Simulation summary

Hg2Mg3S4Se (space group I-4m2) by HSE06 → heat of formation -0.98 eV/atom
Pb3BiO6 (space group R-3) by BLYP → heat of formation -1.07 eV/atom
ordered Sn0.25Si0.25Ge0.5 (space group Pmc2_1) by r2SCAN → heat of formation 0.07 eV/atom
Ba2TiOS3 (space group Immm) by SevenNet-0+D3(BJ) (machine-learned potential) → heat of formation -2.27 eV/atom